{"compound": "CoNiIr2", "space_group": "C2/m", "method": "DFT (r2SCAN)", "magnetic moment per atom [Bohr magnetons per atom]": 0.93}
{"compound": "NbWMn4", "space_group": "F-43m", "method": "DFT (r2SCAN)", "magnetic moment per atom [Bohr magnetons per atom]": 0.00}
{"compound": "lanthanum monotelluride", "space_group": "P6_3/mmc", "method": "r2SCAN+rVV10", "magnetic moment per atom [Bohr magnetons per atom]": 0.00}
{"compound": "VCr2", "space_group": "Cmcm", "method": "DFT (r2SCAN)", "magnetic moment per atom [Bohr magnetons per atom]": 0.00}